Calculated properties

crystal & space group & system & functional & remark & result & expt. \\
\hline
Ga₂Se₃ (gallium sesquiselenide) & R-3c, #167 & - & DFT (r2SCAN) & - & formation energy -0.49 eV/atom & Ga2Se3 (phase not stated): formation enthalpy = -406 kJ/mol, or -0.8416 eV/atom \\
MoCrF₆ & R-3, #148 & - & r2SCAN+U & - & bulk modulus 32 GPa & - \\
Ti4ZnGa5 & P4/m & (211) surface & DFT (r2SCAN) & - & work function 4.38 eV & - \\
IrRu & P-6m2, #187 & (0001) slab & DFT (r2SCAN) & - & surface energy 2.70 J/m2 & - \\
Y2WO6 & P212121 & - & DFT (r2SCAN) & - & formation energy -3.30 eV/atom & Y2WO6 (P2/c): formation enthalpy = -2929 kJ/mol \\
SbSeBr (antimony selenide bromide) & Pnma, #62 & (100) slab & r2SCAN+rVV10 & - & surface energy 0.22 J/m2 & - \\
CuY₃ & Pnma, #62 & (301) slab & DFT (r2SCAN) & - & surface energy 1.09 J/m2 & - \\
Ga₃Fe₃Mn₂ & C2/m, #12 & - & DFT (r2SCAN) & - & density 7.71 g/cm³; energy above competing phases 147 meV/atom; cohesive energy 3.66 eV/atom; states at Fermi level 0.58 per eV per atom & - \\
AlCoNb & Cmcm, #63 & - & DFT-PBEsol & - & volume 13.6 Å³/atom & - \\
Ge4Se3S & P-1 & light: sun, lifetime: 1, gap: HSE06, bands: semilocal, electron mobility: 140, shift: 0.24 & a device simulation on DFT inputs & with an input set by hand & mobility of electrons in the cell 140.0 cm²/(V s) & - \\
Sc5SbTe5 & Cm & - & rev-vdW-DF2 & - & density 5.56 g/cm³; energy above competing phases 28 meV/atom; states at Fermi level 0.48 per eV per atom & - \\
InCs₄I₅ & I4, #79 & - & r2SCAN+rVV10 & - & density 4.00 g/cm³; energy above competing phases 56 meV/atom; cohesive energy 2.79 eV/atom & - \\
MgCaSrAs₂ & Cmc2₁, #36 & - & r2SCAN+rVV10 & - & formation energy -1.30 eV/atom & - \\
CrPtSbO₆ & P4₂nm, #102 & - & r2SCAN+U & - & density 7.91 g/cm³; energy above competing phases 0 meV/atom & - \\
Nb₂MgB₆ & P6/mmm, #191 & - & DFT (r2SCAN) & - & volume 9.4 Å³/atom & - \\
W₂B (tungsten hemiboride) & I4/mcm, #140 & - & DFT (r2SCAN) & - & shear modulus 168 GPa; Young's modulus 435 GPa & - \\
Ru₃MnSi₈ & C2/m, #12 & - & DFT (r2SCAN) & - & bulk modulus 191 GPa & - \\
Mg2PN3 & Cmc21 & - & diffusion Monte Carlo on cohesion (with LDA's fixed nodes, against r2SCAN+rVV10) & - & correction by diffusion Monte Carlo to the cohesive energy -0.15 eV per atom & - \\
PrCoGe2 & Cmcm & - & r2SCAN+rVV10 & - & density 7.72 g/cm³; energy above competing phases -20 meV/atom; states at Fermi level 0.39 per eV per atom & - \\
alacranite (As8S9) & P2/c & - & r2SCAN+rVV10 & - & magnetic moment 0.00 μB/atom & - \\
SrSn3Te4 & R-3m & - & r2SCAN+rVV10 & - & calculated least direct gap 0.60 eV & - \\
V₃Te₄Se₂ & C2/m, #12 & - & r2SCAN+DMFT at 600 K with a fixed double counting, paramagnetic & - & paramagnet's gap by DMFT 0.0 eV; largest instantaneous local moment along one axis by DMFT 2.25 μB; paramagnet's largest lasting local moment along one axis by DMFT 1.42 μB & - \\
Rb2LiMnH6 & P-3m1 & - & DFT (r2SCAN) & - & bulk modulus 18 GPa & - \\
GaInN₂ & I-42d, #122 & (001) slab & r2SCAN+rVV10 & may be polar & surface energy 2.50 J/m2 & - \\
SiPN3 & P21 & (10-1) surface & DFT (r2SCAN) & - & surface energy 1.40 J/m2 & - \\
Gd2CdSe4 & Fd-3m & - & hybrid DFT (HSE06) & - & calculated band gap 1.40 eV & - \\
CdMgSeS & P3m1, #156 & - & hybrid DFT (HSE06) & - & calculated least direct gap 2.42 eV; calculated band gap with spin-orbit coupling 2.29 eV & - \\
NiAsO₃ & P1, #1 & - & r2SCAN+U & - & largest atomic moment 1.71 μB; magnetisation 0.00 T; lead of parallel spins over the best other order -8 meV per magnetic atom & - \\
Al₃Dy & P6₃/mmc, #194 & - & DFT (r2SCAN) & 4f moments left out & magnetic moment 0.00 μB/atom & - \\
CoFeLa & Imma, #74 & - & DFT (r2SCAN) & - & largest atomic moment 2.73 μB; magnetisation 0.68 T; size of the spin polarisation at Fermi level 49 %; lead of parallel spins over the best other order 9 meV per magnetic atom & - \\
Mg₃BO₃F₃ & P6₃/m, #176 & - & DFT (r2SCAN) & - & bulk modulus 117 GPa & - \\
TaGe & P213 & - & isotropic Eliashberg theory in r2SCAN & - & superconducting temperature by isotropic Eliashberg theory in r2SCAN 0.0 K & - \\